r2SCAN+D3(BJ) predicts that a sheet of Br3In (space group C2/m) (thickness of 2 layers) has an ionisation energy of 7.59 eV.
DFT (r2SCAN) predicts that C5Ta4Zr (100) (space group C2/m) (film thickness 18.3 Å) has a density of electronic states g(E) within roughly 0.2 eV on either side of the Fermi level of 0.302 states/eV per atom.
MACE-MPA-0 (machine-learned potential) predicts that the (11-20) surface of TaP (space group P-6m2) (16.4 Å film) has an E_surf of 2.01 J m-2.
DFT-PBE gives the (10-10) surface of WN (space group P63mc) (10.1 Å film) a density of electronic states g(E) within roughly 0.4 eV on either side of the Fermi level of 0.619 states/eV per atom.
PBE+D3(BJ) predicts that Se-site Bi (Bi_Se) in As2Li2Mg3Se (space group P4/mmm) (substituted fraction x = 1/4) (remark: doubtful) has a density of electronic states g(E) within roughly 0.4 eV on either side of the Fermi level of 0.296 states/eV per atom.
rev-vdW-DF2 gives C3Ge2Si5 (space group Cm) a density of electronic states g(E) within roughly 0.4 eV on either side of the Fermi level of 0.110 states/eV per atom.
optB86b-vdW predicts that the (010) surface of Ni2GeSi (space group P21/m) (3.4 Å film) has a density of electronic states g(E) within roughly 0.2 eV on either side of the Fermi level of 0.630 states/eV per atom.
rVV10 gives N-site Se (Se_N) (site 2 of 6) in AlB5N6 (space group Cm) (substituted fraction x = 1/18) a unit cell dimension a of 12.98 Å, a unit-cell parameter b of 2.584 Å, a c lattice constant of 7.238 Å, a mean dopant–nearest-neighbour distance of 2.004 Å and a relative change in volume per atom of 3.888 %.